Task: estimate the transition-state theory on RPBE//r2SCAN+rVV10 result for the reaction O-AlMe2* + H2O → O-AlMe(OH)* + CH4 (co-reactant's ligand exchange; following O-H* + AlMe3 → O-AlMe2* + CH4; the grafted Al is bonded to one O and one OH of the surface) on α-cristobalite SiO2(101) with 4.9 single silanols per nm² (1.63 nm² cell) (remark: r2SCAN+rVV10 missed its lab check on barriers).
Answer: log10 of the rate constant of crossing the barrier in s⁻¹ (from the adsorbed state, 400 °C) 5.8

Q: What does transition-state theory on RPBE//r2SCAN+rVV10 give for the reaction BH* → B* + H* (decomposition of an adsorbed fragment; the group's H moves to a surface Si atom that is two bonds from its site) bridging the two atoms of one dimer (Si and Si) on Si(001)-(2×1), bare except at the reaction site (periodic surface cell, 2.36 nm²) (remark: r2SCAN+rVV10 missed its lab check on barriers)?
A: The log10 of the rate constant of crossing the barrier in s⁻¹ (400 °C) is 0.9, the log10 of the rate constant of crossing the barrier in s⁻¹ (600 °C) is 3.7, the log10 of the rate constant of crossing the barrier in s⁻¹ (800 °C) is 5.4 and the log10 of the rate constant of crossing the barrier in s⁻¹ (1000 °C) is 6.6.

Task: estimate the transition-state theory on rev-vdW-DF2//r2SCAN+rVV10 result for the reaction H* + H* → H2(g) (recombinative desorption) at the two atoms of one dimer (Si-H and Si-H) on H-covered Si(001)-2×1, with one Ga atom just under the site (periodic surface cell, 2.36 nm²) (remark: r2SCAN+rVV10 missed its lab check on barriers).
Answer: log10 of the rate constant of crossing the barrier in s⁻¹ (400 °C) -1.5, log10 of the rate constant of crossing the barrier in s⁻¹ (600 °C) 1.9, log10 of the rate constant of crossing the barrier in s⁻¹ (800 °C) 4.0 and log10 of the rate constant of crossing the barrier in s⁻¹ (1000 °C) 5.4

Q: What does transition-state theory on RPBE//r2SCAN+rVV10 give for the reaction N-Hf(NMe2)3* + NH3 + NH3 → N-Hf(NH2)(NMe2)2* + HNMe2 + NH3 (co-reactant's ligand exchange; following N-H* + Hf(NMe2)4 → N-Hf(NMe2)3* + HNMe2; the grafted Hf is bonded to one NH and one NH2 of the surface) on β-Si3N4(0001) with 6.0 NH2 and 6.0 NH per nm² (1.50 nm² cell) (remark: r2SCAN+rVV10 missed its lab check on barriers; the products lie above the transition state)?
A: The log10 of the rate constant of crossing the barrier in s⁻¹ (from the adsorbed state, 100 °C) is -1.9, the log10 of the rate constant of crossing the barrier in s⁻¹ (from the adsorbed state, 200 °C) is 0.9 and the log10 of the rate constant of crossing the barrier in s⁻¹ (from the adsorbed state, 300 °C) is 2.8.

Q: What does transition-state theory on rev-vdW-DF2//r2SCAN+rVV10 give for the reaction SiH2Cl2(g) → SiHCl2* + H* (dissociative adsorption; SiHCl2 goes to the Ge atom and H to the Si atom) at the two atoms of one dimer (bare Si and bare Ge) on unpassivated, adsorbate-free Si(001) surface, 2×1 (periodic surface cell, 2.36 nm²) (remark: r2SCAN+rVV10 missed its lab check on barriers)?
A: The log10 of the rate constant of crossing the barrier in s⁻¹ (from the adsorbed state, 800 °C) is 9.8 and the log10 of the rate constant of crossing the barrier in s⁻¹ (from the adsorbed state, 1000 °C) is 10.1.

Task: estimate the transition-state theory on rev-vdW-DF2//r2SCAN+rVV10 result for the ligand transfer F* + Si(CH3)4 → CH3* + SiF(CH3)3, which hands CH3 to a top Al atom (originally bonded to 3 O and 3 F) on fluorinated alpha-Al₂O₃(0001), 15.3 F/nm² (1.37 nm^2 surface supercell) (remark: r2SCAN+rVV10 missed its lab check on barriers; a surface atom is also pulled from its site).
Answer: log10 of the rate constant of crossing the barrier in s⁻¹ (from the adsorbed state, 150 °C) -23.1, log10 of the rate constant of crossing the barrier in s⁻¹ (from the adsorbed state, 250 °C) -16.1 and log10 of the rate constant of crossing the barrier in s⁻¹ (from the adsorbed state, 350 °C) -11.3

Q: What does transition-state theory on r2SCAN+rVV10 give for the reaction AsH3(g) → AsH2* + H* (dissociative adsorption; AsH2 goes to the Si atom and H to the P atom) at the two atoms of one dimer (bare Si and bare P) on unpassivated, adsorbate-free Si(001) surface, 2×1 (periodic surface cell, 2.36 nm²) (remark: this method missed its lab check on barriers; the adsorbed state is at another site)?
A: The log10 of the rate constant of crossing the barrier in s⁻¹ (from the adsorbed state, 400 °C) is 6.4, the log10 of the rate constant of crossing the barrier in s⁻¹ (from the adsorbed state, 600 °C) is 7.9, the log10 of the rate constant of crossing the barrier in s⁻¹ (from the adsorbed state, 800 °C) is 8.8 and the log10 of the rate constant of crossing the barrier in s⁻¹ (from the adsorbed state, 1000 °C) is 9.5.

Q: What does transition-state theory on r2SCAN+rVV10 give for the reaction O-H* + TaCl5 → O-TaCl4* + HCl (first ligand exchange) on hydroxylated monoclinic HfO₂(-111) with 2.3 terminal and 2.3 bridging OH/nm² (periodic surface cell, 1.31 nm²) (remark: this method missed its lab check on barriers; other bonds change too; the products lie above the transition state; the saddle may be that of another motion)?
A: The log10 of the rate constant of crossing the barrier in s⁻¹ (from the adsorbed state, 100 °C) is -1.5, the log10 of the rate constant of crossing the barrier in s⁻¹ (from the adsorbed state, 200 °C) is 1.7, the log10 of the rate constant of crossing the barrier in s⁻¹ (from the adsorbed state, 300 °C) is 3.8 and the log10 of the rate constant of crossing the barrier in s⁻¹ (from the adsorbed state, 400 °C) is 5.2.

Q: What does transition-state theory on rev-vdW-DF2//r2SCAN+rVV10 give for the reaction C-H* + HfCl4 → C-HfCl3* + HCl (ligand exchange on a hydrogen-ended surface) on diamond(111), with one H on each top C atom (periodic surface cell, 0.88 nm²) (remark: not checked against measurements)?
A: The log10 of the rate constant of crossing the barrier in s⁻¹ (from the adsorbed state, 300 °C) is -18.7 and the log10 of the rate constant of crossing the barrier in s⁻¹ (from the adsorbed state, 400 °C) is -14.1.

Q: What does transition-state theory on r2SCAN+rVV10 give for the reaction Sn (second layer) + Si (top layer) → Sn (top layer) + Si (second layer) (direct exchange between the top two layers; the two bonded atoms swap places directly, with no adatom or vacancy to help) on clean strained Si(001)-(2×1), ε_∥ = −3.0% (periodic surface cell, 2.22 nm²) (remark: not checked against measurements)?
A: The log10 of the rate constant of crossing the barrier in s⁻¹ (400 °C) is 6.3, the log10 of the rate constant of crossing the barrier in s⁻¹ (600 °C) is 7.9, the log10 of the rate constant of crossing the barrier in s⁻¹ (800 °C) is 8.9 and the log10 of the rate constant of crossing the barrier in s⁻¹ (1000 °C) is 9.5.

Q: What does transition-state theory on rev-vdW-DF2//r2SCAN+rVV10 give for the etch step *Ti + *Cl → TiCl(g) (the Ti is an adatom, and takes Cl from the terrace) on Ti(0001) at a terrace loading of 0.8 Cl/nm² (1.19 nm^2 surface supercell) (remark: not checked against measurements; its electronic state is in doubt; r2SCAN+rVV10's magnetism here may be an artefact; the products lie above the transition state; the saddle may be that of another motion)?
A: The log10 of the rate constant of crossing the barrier in s⁻¹ (25 °C) is 9.7, the log10 of the rate constant of crossing the barrier in s⁻¹ (250 °C) is 10.9 and the log10 of the rate constant of crossing the barrier in s⁻¹ (600 °C) is 11.5.

Task: estimate the transition-state theory on RPBE//r2SCAN+rVV10 result for the reaction N-TiCl3* + NH3 → N-TiCl2(NH2)* + HCl (co-reactant's ligand exchange; following N-H* + TiCl4 → N-TiCl3* + HCl; the grafted Ti is bonded to one N and two NH of the surface) on TiN(111), with a full layer of NH in the places of the next N (0.93 nm² cell) (remark: r2SCAN+rVV10 missed its lab check on barriers; a lower path may exist; the products lie above the transition state).
Answer: log10 of the rate constant of crossing the barrier in s⁻¹ (from the adsorbed state, 300 °C) 1.6 and log10 of the rate constant of crossing the barrier in s⁻¹ (from the adsorbed state, 400 °C) 3.3

Q: What does transition-state theory on ωB97M-V//r2SCAN+rVV10 give for the reaction Mg(C5H5)2(g) + H* → MgC5H5* + C5H6(g) (exchange with a surface group; the molecule's C atom bonds to the surface group's H atom, and the rest of the molecule stays on the surface) at a surface N atom on In₀.₂₅Ga₀.₇₅N(000-1) with adsorbed H (θ(H) = 3/4, in-plane cell area 1.11 nm²) (remark: not checked against measurements; a higher saddle may lie on the way; a lower path may exist; one random arrangement of the alloy)?
A: The log10 of the rate constant of crossing the barrier in s⁻¹ (from the adsorbed state, 700 °C) is -0.2, the log10 of the rate constant of crossing the barrier in s⁻¹ (from the adsorbed state, 900 °C) is 2.1 and the log10 of the rate constant of crossing the barrier in s⁻¹ (from the adsorbed state, 1100 °C) is 3.8.